With r²SCAN, we obtain for the (O_i–O_i) defect complex in C-type Y2O3 (remark: O_i–O_i(-4) is lower with its parts further apart) an E(2-/4-) - E_VBM of 2.04 eV.
Calculations on F on O's site in BaTi5O11 (P21/c) (site 4e at 0.21 0.57 0.67) with HSE06 (remark: further charges may be stable) yield a no-phonon line energy for hole trapping by the defect in charge state 0 of 3.69 eV, a lattice relaxation energy for hole capture by the 0 charge state of 1.18 eV, an average vibrational quantum for hole capture by a center of charge 0 of 78 meV, a lower-bound estimate of the Huang–Rhys parameter S for hole trapping in charge state 0 of 15.1, a classical energy barrier for hole capture by multiphonon emission at charge 0 of 1.34 eV and a vertical emission energy for radiative hole capture by the 0 state of 2.51 eV.
With r2SCAN with HSE06 band edges, we obtain for H_i in Ag3AsS4 (Pmn21) a zero-phonon energy for electron capture at a centre of charge 0 of 0.89 eV and a reorganisation energy λ for electron capture by a centre of charge 0 of 1.25 eV.
Calculations on F_O in LaAgOS (P4/nmm) (at the defect's most favorable μ limit) with r2SCAN with HSE06 band edges (remark: The perfect crystal gains by a distortion that a defect or a carrier set off in another calculation, so it is probably unstable at 0 K, and these numbers are for the undistorted form) yield a defect formation energy at the valence band maximum (q = +1) of -1.08 eV and a defect formation energy at the valence band maximum (q = 0) of 1.29 eV.
With r2SCAN with HSE06 band edges, we obtain for Fe_Ta in Ag7TaS6 (Pc) (at the defect's most favorable μ limit) a defect formation energy at the valence band maximum (q = +1) of 0.71 eV, a defect formation energy at the valence band maximum (q = 0) of 1.08 eV, a defect formation energy at the valence band maximum (q = -1) of 1.72 eV, a defect formation energy at the valence band maximum (q = -2) of 2.76 eV and a defect formation energy at the valence band maximum (q = -3) of 5.32 eV.
With r²SCAN, we obtain for the (010) face of PtSnS (Pca21) (outermost layer S, subsurface Pt) a vertical relaxation of surface sulfur (negative towards the centre of the slab) of -0.06 Å.
With r²SCAN, we obtain for the (103) surface of BaMg2Pt2 (I4/mmm) (ending in Mg over Pt) an isotropic part of the surface stress tensor (positive for tension) of 0.7 N/m.
With r2SCAN with HSE06 band edges, we obtain for F_Se in LaBiCu2O2Se2 (P4mm) (1b site (0.5, 0.5, 0.82), under growth conditions most favorable to the defect) a defect formation energy at the valence band maximum (q = +1) of 0.96 eV, a defect formation energy at the valence band maximum (q = 0) of 1.97 eV and a defect formation energy at the valence band maximum (q = -1) of 3.28 eV.
Calculations on the (001) face of Cu3GaAl2Se6 (C2) (outermost layer CuAlSe2, subsurface CuGaSe2, CuAlSe2 and CuAlSe2 and, on the other side, outermost layer CuGaSe2, subsurface CuAlSe2 and CuAlSe2) with r²SCAN yield a surface energy γ̄ (mean of top and bottom surfaces) of 0.45 J m⁻² and a mean surface stress (fxx + fyy)/2 (tension positive) of 0.5 N/m.
With r²SCAN, we obtain for the Sr_Y + Y_Sr antisite pair in Sr6YAl(BO3)6 (R-3) (charge: 0) an E_f (close antisite pair) of 0.89 eV.
Calculations on H_i in Sr6ZrO8 (Fm-3m) (at the defect's most favorable μ limit) with r2SCAN with HSE06 band edges yield a midgap formation energy of 0.61 eV.
With HSE06, we obtain for Ta_Y in YAG (Y3Al5O12) (Ia-3d) a no-phonon line energy for hole trapping by the defect in charge state +1 of 3.47 eV, a lattice relaxation energy for hole capture by the +1 charge state of 0.97 eV, an average vibrational quantum for hole capture by a center of charge +1 of 79 meV, a lower-bound estimate of the Huang–Rhys parameter S for hole trapping in charge state +1 of 12.3, a classical energy barrier for hole capture by multiphonon emission at charge +1 of 1.60 eV and a vertical emission energy for radiative hole capture by the +1 state of 2.50 eV.
Calculations on Se vacancy in Mg2SeS (P3m1) with r2SCAN with HSE06 band edges yield a number of unpaired electrons in the +2 charge state of 0.00, a number of unpaired electrons in the +1 charge state of 1 and a number of unpaired electrons in the 0 charge state of 0.00.
With r2SCAN+rVV10, we obtain for a randomly mixed alloy of Ba4GeAs2P2 (P-43n) a volume per atom of 32 A^3/atom.
With r2SCAN+rVV10 with HSE06 band edges, we obtain for Sn_Sb in ScSbSe3 (P21/m) (at the defect's most favorable μ limit) a midgap formation energy of -0.18 eV.
Calculations on the (110) surface of Sr2CuGe2O7 (P-421m) (ending in GeO over 2 O, from the bulk band edges) with HSE06 yield a VBM depth below vacuum of 6.9 eV.
With HSE06, we obtain for H_i in YBO2Se (Cmc21) an E(+/-) - E_VBM of 1.32 eV and an E_CBM - E(+/-) of 1.96 eV.
With r²SCAN, we obtain for a self-trapped hole in Bi2WO6 (Pca21) a polaron binding energy of 0.32 eV, a trap level above the valence band edge of 1.02 eV and an energy cost of the lattice distortion of 0.70 eV.
With r²SCAN, we obtain for Ca2SnO4 (Pbam) a heat of formation of -2.7 eV per atom.
With r²SCAN, we obtain for Au in dilute solid solution in luberoite (Pt5Se4) (remark: it replaces Pt) a ΔH_soln (at solute saturation) of 0.53 eV and a ΔV on adding the solute of 3.2 Å³ per solute atom.
With r2SCAN with HSE06 band edges, we obtain for Cl on O's site in PdSeO4 (C2/c) (site 8f at 0.02 0.23 0.08, in equilibrium with the phases into which the crystal would decompose) a defect formation energy at the valence band maximum (q = +1) of 1.31 eV, a defect formation energy at the valence band maximum (q = 0) of 2.08 eV and a defect formation energy at the valence band maximum (q = -1) of 3.68 eV.
Calculations on the (11-21) face of YbPdPb (P-62m) (outermost layer half a plane of Pd, subsurface Pb) with r²SCAN yield a work function of 3.9 eV.
Calculations on the (001) surface of γ''-NbNi3 (I4/mmm) (ending in 2 Ni over NbNi and, on the other side, ending in NbNi over 2 Ni) with r²SCAN yield a surface energy γ̄ (mean of top and bottom surfaces) of 2.61 J m⁻² and a mean surface stress (fxx + fyy)/2 (tension positive) of 2.7 N/m.
Calculations on the (010) face of Sr3Zn3In (Cmcm) (outermost layer 2 Sr, subsurface Zn) with r²SCAN yield an isotropic part of the surface stress tensor (positive for tension) of 0.8 N/m.